Calculated properties

Crystal	Symmetry	Case	Functional	Remark	Result
ScNi2Ga	Fm-3m	Li substituting for Sc, 1 in 8	HSE06	-	density of states N(E) averaged over approximately EF ± 0.4 eV 0.472 states/eV per atom
monoclinic Cr1 N6 Ti5	C2/m, #12	-	r²SCAN	not the ground state	density of states N(E) averaged over approximately EF ± 0.4 eV 0.391 states/eV per atom; DOS spin polarization near EF 1.80 %; largest local spin magnetic moment μ_spin 2.460 μ_B
hexagonal Sc1 Si1 Zr1	P6̄2m, #189	neutral Zr-site vacancy, 27-atom cell	PBEsol	-	density of states N(E) averaged over approximately EF ± 0.4 eV 0.976 states/eV per atom
tetragonal Ca1 Pt2 Y1	P4/mmm, #123	-	r2SCAN+SOC	-	density of states N(E) averaged over approximately EF ± 0.4 eV 0.420 states/eV per atom
monoclinic Al1 Ca2 Mn1 O5	Cm, #8	-	r2SCAN+rVV10	-	density of states N(E) averaged over approximately EF ± 0.4 eV 0.072 states/eV per atom; DOS spin polarization near EF 100 %; largest local spin magnetic moment μ_spin 3.461 μ_B
Y8SbTe4Se3	R-3m	neutral C interstitial, 32-atom cell	rev-vdW-DF2	-	density of states N(E) averaged over approximately EF ± 0.4 eV 0.378 states/eV per atom
hexagonal N2 Nb1 Zr1	P6₃mc, #186	-	vdW-DF2	-	density of states N(E) averaged over approximately EF ± 0.4 eV 0.446 states/eV per atom
orthorhombic Al1 As1 In1 Sb1	Pmmn, #59	neutral Al on the Sb site, 32-atom cell	PBEsol	-	density of states N(E) averaged over approximately EF ± 0.4 eV 0.390 states/eV per atom
tetragonal Nb14 Sn1 V1	P4/mmm, #123	-	SCAN+rVV10	-	density of states N(E) averaged over approximately EF ± 0.4 eV 1.104 states/eV per atom
monoclinic Ge1 Ir1 Ni7 Si7	Pm, #6	Mn-for-Ni substitution (site 3 of 7), 7.14% Mn	r2SCAN+rVV10	-	density of states N(E) averaged over approximately EF ± 0.4 eV 0.295 states/eV per atom; DOS spin polarization near EF -9.66 %; net spin magnetisation per cell 2.196 μ_B; largest local spin magnetic moment μ_spin 2.218 μ_B
orthorhombic B20 Na3	Cmmm, #65	-	HSE06	-	density of states N(E) averaged over approximately EF ± 0.4 eV 0.070 states/eV per atom
tetragonal Ce1 Ni9 Si2	I4₁/amd, #141	neutral Si on the Ni site (10-fold site), 24-atom cell	HSE06	-	density of states N(E) averaged over approximately EF ± 0.4 eV 0.544 states/eV per atom
tetragonal Ir1 Ru5 Si4 Ta2	I4/mmm, #139	-	OFR2	-	density of states N(E) averaged over approximately EF ± 0.4 eV 0.503 states/eV per atom; ΔH_mix relative to TaRu₃Si₂ (P4/mmm) and TaIr₃Si₂ (P4/mmm) -5.016 meV/atom
Ti2TaRu6Al3	P-3m1	neutral Ti vacancy, 36-atom cell	SCAN+rVV10	-	density of states N(E) averaged over approximately EF ± 0.4 eV 0.636 states/eV per atom
orthorhombic Cu1 O2 Sr1	Cmcm, #63	Zr-for-Cu substitution, 1 in 8	HSE06	doubtful: the cells may differ in a second way, such as a distortion that only some of them made, so their differences needn't come from the stated change	density of states N(E) averaged over approximately EF ± 0.4 eV 0.120 states/eV per atom
orthorhombic Ir1 P1 Ti1	Pnma, #62	-	HSE06	-	density of states N(E) averaged over approximately EF ± 0.4 eV 0.193 states/eV per atom